Calculated properties

According to HSE06 on r²SCAN+rVV10 geometries, a (001)-oriented rock-salt MgO/CaO superlattice (1 and 1 cation planes in turn, stress-free, space group P4/mmm) (remark: not checked against measurements) has a calculated band gap of 4.99 eV.

At the HSE06 on r²SCAN+rVV10 geometries level, the 4-formula-unit SrTiO3 perovskite supercell with 3 Ba substituted for Sr (lowest arrangement found, (111) film at +2% biaxial strain, space group Pm) (remark: not checked against measurements; for one orientation of the dopants) shows a calculated band gap of 3.93 eV.

At the HSE06 on r²SCAN+rVV10 geometries level, Pca2₁ ZrO2 with 3.12% Ba on cation sites, compensated by vacancies on 1.56% of O sites (stress-free, one quasi-random Zr31BaO63 cell, lowest unconstrained path found for polarization reversal in 32 formula units) shows a calculated band gap (at the transition state) of 5.41 eV.

At the HSE06 hybrid DFT level, Pca2₁ Hf0.5Zr0.5O2 with 3.12% Pb on cation sites, compensated by vacancies on 1.56% of O sites (stress-free, one quasi-random Zr16Hf15PbO63 cell) (remark: not checked against measurements) shows a calculated band gap (counting any defect levels) of 4.28 eV.

According to HSE06 on r²SCAN+rVV10 geometries, tetragonal (P42/nmc) ZrO2 doped with 6.25 at.% Si (cation basis) (clamped to the polar phase's (001) plane at 0% biaxial strain, in its own lowest orientation, one quasi-random Zr30Si2O64 cell) (remark: not checked against measurements; the tetragonal cell is distorted, and is tetragonal only on average) has a calculated band gap (counting any defect levels) of 5.82 eV.

According to HSE06 on r²SCAN+rVV10 geometries, monoclinic P21/c Hf0.5Zr0.5O2 with 6.25% Al substitution on the cation sublattice and, on the O sublattice, 1.56% charge-compensating plus 1.56% uncompensated vacancies (stress-free, one quasi-random Hf15Zr15Al2O62 cell) (remark: not checked against measurements) has a calculated band gap (counting any defect levels) of 1.97 eV.

According to r2SCAN meta-GGA, tetragonal (P42/nmc) ZrO2 doped with 6.25 at.% Sn (cation basis) (stress-free, one quasi-random Zr30Sn2O64 cell) (remark: not checked against measurements) has a calculated band gap (counting any defect levels) of 4.64 eV.

According to HSE06 on r²SCAN+rVV10 geometries, Pca2₁ HfO2 with 3.12% Mg on cation sites, compensated by vacancies on 1.56% of O sites ((001) film at -1% biaxial strain, one quasi-random Hf31MgO63 cell, lowest unconstrained path found for polarization reversal in 32 formula units) has a calculated band gap (at the transition state) of 5.65 eV.

According to HSE06 on r²SCAN+rVV10 geometries, rock salt AlN with Zn on 4.17% of the cation sites and V on 2.08% of the cation sites (stress-free, one quasi-random Al45Zn2VN48 cell) (remark: this method missed its lab check) has a calculated band gap (counting any defect levels) of 1.42 eV.

According to HSE06 on r²SCAN+rVV10 geometries, monoclinic (P21/c) HfO2 with Ba on 3.12% of the cation sites and compensating vacancies on 1.56% of the O sites (clamped to the polar phase's (111) plane at -2% biaxial strain, in its own lowest orientation, one quasi-random Hf31BaO63 cell) (remark: not checked against measurements; the monoclinic phase is strongly distorted) has a calculated band gap (counting any defect levels) of 5.82 eV.

According to r2SCAN meta-GGA, La,Gd-codoped polar orthorhombic (Pca2_1) ZrO2 with La on 6.25% and Gd on 6.25% of the cation sites and compensating vacancies on 3.12% of the O sites (stress-free, one quasi-random Zr28La2Gd2O62 cell) (remark: not checked against measurements; the polar phase is strongly distorted; 4f levels left out) has a calculated band gap (counting any defect levels) of 4.11 eV.

At the HSE06 on r²SCAN+rVV10 geometries level, perovskite SrHfO3 with 1 Mg for Hf and 2 La for Sr in 8 formula units (lowest arrangement found, stress-free, space group P1) (remark: not checked against measurements) shows a calculated band gap of 5.74 eV.

At the HSE06 on r²SCAN+rVV10 geometries level, P21/c-HfO2 (clamped to the polar phase's (001) plane at -3% biaxial strain, in its own lowest orientation) (remark: not checked against measurements) shows a calculated band gap of 5.73 eV.

At the r²SCAN+rVV10 level, Pca2₁ ZrO2 with 3.12% Zn on cation sites, compensated by vacancies on 1.56% of O sites ((001) film at 0% biaxial strain, one quasi-random Zr31ZnO63 cell) (remark: not checked against measurements) shows a calculated band gap (counting any defect levels) of 3.86 eV.

At the r²SCAN+rVV10 level, the 8-formula-unit SrTiO3 perovskite supercell with 2 Ba substituted for Sr (one quasi-random cell, stress-free, space group Cm) (remark: not checked against measurements) shows a calculated band gap of 2.37 eV.

At the HSE06 on r²SCAN+rVV10 geometries level, HfO2:Sn (polar orthorhombic, Pca2_1) with Sn on 6.25% of cation sites and 1.56% of O sites vacant, the vacancies uncompensated (stress-free, one quasi-random Hf30Sn2O63 cell, uniform polarization reversal with the polar and spacer layers swapping roles) shows a calculated band gap (at the transition state) of 4.19 eV.